When a (100)-oriented C4H5LiO2 surface (C2/c, no. 15) (terminated by H over HC) is calculated with r2SCAN+rVV10, the cleavage energy is 10.7 meV/Å² and the tensile surface stress averaged over directions is 0.0 N/m.